{"formula": "barium nickel germanide (BaNiGe)", "sg": "Pnma, #62", "case": "(001)-oriented surface", "xc": "RPBE", "hydrogen adsorption energy calculated with the RPBE functional [eV]": -0.13}
{"formula": "lanthanum nickel copper germanide (La2NiCu2Ge5)", "sg": "P4mm, #99", "xc": "a learned potential, which relaxed it where DFT didn't", "relaxed volume (MLIP only) [Å³ per atom]": 18.28, "formation energy of the structure optimised solely with a machine-learnt potential [eV atom⁻¹]": -0.577, "ML-potential energy above competing phases at the potential's own optimised structure [meV atom⁻¹]": 59}
{"formula": "KVTeO6", "sg": "P3, #143", "xc": "r2SCAN+U", "magnetic moment [μB per atom]": 0.0}
{"formula": "barium lanthanum oxide (Ba3La4O9)", "sg": "R3, #146", "xc": "r²SCAN", "formation energy per atom [eV atom⁻¹]": -3.3}
{"formula": "Mg7Ga4B12", "sg": "R3m", "case": "no spin", "xc": "r²SCAN", "formation energy per atom [eV atom⁻¹]": -0.1}
{"formula": "lithium silver chloride (Li3AgCl4)", "sg": "Cm, #8", "xc": "r²SCAN", "ρ [g/cm^3]": 2.27, "signed distance to the hull of all other phases (positive above) [meV atom⁻¹]": 54}
{"formula": "Mg2CdF6", "sg": "P-31m", "xc": "r²SCAN", "magnetic moment [μB per atom]": 0.0}
{"formula": "thorium manganese germanide (ThMnGe)", "sg": "P4/nmm, #129", "xc": "GGA-PBE", "magnetic moment [μB per atom]": 0.0}
{"formula": "ZnO, doped with 10^18 cm⁻³ Li, grown at 800 °C with anion share 0.8 and 10^0 bar of hydrogen, annealed at 600 °C", "xc": "VASP (PBEsol with hybrid band edges)", "remark": "hydrogen from H2 or its compound with the anion, whichever gives it the lower chemical potential", "thermal ionisation energy of the acceptor [eV]": 0.400}
{"formula": "tantalum molybdenum nitride (TaMo7N12)", "sg": "Cm, #8", "xc": "r²SCAN", "ρ [g/cm^3]": 8.37, "signed distance to the hull of all other phases (positive above) [meV atom⁻¹]": 68, "cohesive energy Ec [eV atom⁻¹]": 5.80, "DOS(EF) [per eV per atom]": 0.12}
{"formula": "antiperovskite Yb3SnO", "xc": "r2SCAN+rVV10", "magnetic moment [μB per atom]": 0.0}
{"formula": "Na8(O2)(PO4)2", "sg": "P-1, #2", "xc": "r²SCAN", "magnetic moment [μB per atom]": 0.0}
{"formula": "LAU-type AlPO4 (270 K, 1 bar)", "xc": "PBE-D3(BJ)", "energy relative to the quartz analog [kJ/mol per T]": 11.3}
{"formula": "sodium calcium yttrium oxide (NaCa2YO4)", "sg": "I4/mmm, #139", "xc": "r²SCAN", "magnetic moment [μB per atom]": 0.0}
{"formula": "1-µm-thick AlP layer doped at 1 × 10¹⁵ cm⁻³", "xc": "VASP (PBE)", "remark": "an upper limit", "log₁₀ J_tun at breakdown [A/cm²]": -20}
{"formula": "FeAsP3", "sg": "C2/c", "xc": "r2SCAN+rVV10", "ρ [g/cm^3]": 5.00, "signed distance to the hull of all other phases (positive above) [meV atom⁻¹]": 60, "cohesive energy Ec [eV atom⁻¹]": 3.99}
{"formula": "CoSn17Se35F", "sg": "Cm, #8", "xc": "r2SCAN+rVV10", "elastic bulk modulus [GPa]": 32, "modulus of rigidity [GPa]": 19, "E [GPa]": 48}
{"formula": "Sc-Mg compound ScMg3", "sg": "Fm-3m, #225", "xc": "r²SCAN", "magnetic moment [μB per atom]": 0.0}
{"formula": "NdInTe4", "sg": "P4/nbm", "xc": "r2SCAN+rVV10", "remark": "4f levels left out", "calculated E_gap [eV]": 0.3}
{"formula": "Th7As4O8", "sg": "P2/m, #10", "xc": "r²SCAN", "ρ [g/cm^3]": 8.76, "signed distance to the hull of all other phases (positive above) [meV atom⁻¹]": 153, "cohesive energy Ec [eV atom⁻¹]": 7.06}
{"formula": "Mg2(terephthalate)(terephthalate)(dabco)", "xc": "Our DFT code (PBE-D4)", "CF4 binding energy (BE) [kJ mol⁻¹]": 19.8, "CHF3 binding energy (BE) [kJ mol⁻¹]": 30.1, "Di [Å]": 9.19, "pore limiting diameter [Å]": 7.5}
{"formula": "Sr defect in Ga18In18N36 (layer thickness 4 nm)", "xc": "HSE06 multiphonon and radiative capture coefficients in Shockley-Read-Hall statistics", "log10 of the SRH recombination lifetime [s]": -8.83}
{"formula": "TiN–HfO2–SiO2 heterostructure with 2.5 nm of HfO2, 0.5 nm of SiO2, an oxygen plane hosting 2 N and a contact plane hosting 2 Sc", "xc": "drift-diffusion with the PBEsol/HSE06 barrier", "threshold gate voltage [V]": -0.337, "channel sheet charge density [10¹²/cm²]": 17.9}
{"formula": "europium nickel carbide (EuNiC2)", "sg": "Amm2, #38", "xc": "r²SCAN", "formation energy per atom [eV atom⁻¹]": -0.3}
{"formula": "SiC: 4H-SiC with 2 O and 1 H added, structure 670b30", "xc": "Our DFT code (PBEsol)", "relative energy (starting structure = 0) [eV]": -3.04}
{"formula": "Tm-Pd-Pb compound Tm2Pd2Pb", "sg": "P4/mbm, #127", "xc": "r²SCAN", "ρ [g/cm^3]": 11.70, "signed distance to the hull of all other phases (positive above) [meV atom⁻¹]": -45, "DOS(EF) [per eV per atom]": 0.51}
{"formula": "CuScTe2", "sg": "I-42d", "xc": "r2SCAN+D4", "atomic volume [Å³ per atom]": 30}
{"formula": "LaAgOS", "sg": "P4/nmm, #129", "xc": "HSE06", "calculated E_gap [eV]": 2.4}
{"formula": "Y2O2(CO3)", "sg": "Cm, #8", "xc": "HSE06", "calculated E_gap [eV]": 6.1}
{"formula": "ordered Ge0.75Si0.25O2", "sg": "P21/c, #14", "xc": "r²SCAN", "ρ [g/cm^3]": 5.81, "signed distance to the hull of all other phases (positive above) [meV atom⁻¹]": 48, "cohesive energy Ec [eV atom⁻¹]": 5.32}
{"formula": "BaGaGeH", "sg": "P3m1, #156", "case": "(0001)-oriented surface", "xc": "r2SCAN+rVV10", "remark": "may be polar", "surface energy [J/m^2]": 0.9}
{"formula": "Hf-Pd-Au compound HfPd2Au", "sg": "I4/mmm, #139", "case": "(112)-oriented surface", "xc": "RPBE", "carbon adsorption energy calculated with the RPBE functional [eV]": 3.55, "oxygen adsorption energy calculated with the RPBE functional [eV]": -0.49, "RPBE adsorption energy of C relative to that of O [eV]": 4.04}